First-principles data

Task: estimate the hybrid DFT (HSE06) result for NaScTi2O6 (space group Pmn21).
Answer: formation enthalpy -3.12 eV atom⁻¹